Calculations on triclinic SrAs$_{2}$S$_{4}$ (P1) with HSE yield a computed band gap of 2.3 eV. Calculations on rhombohedral zirconium carbide Zr$_{5}$C$_{4}$ (R-3m) with HSE yield a computed band gap of 0.0 eV. Calculations on tetragonal zirconium molybdenum germanide Zr$_{2}$MoGe$_{2}$ (P4/mbm) with v2-sregTM yield a computed band gap of 0.0 eV. Calculations on orthorhombic CaMg$_{2}$AsP (Cmmm) with GGA-PBEsol (remark: doubtful: the gap is so narrow that the bands may be crossed or inverted) yield a computed band gap of 0.1 eV.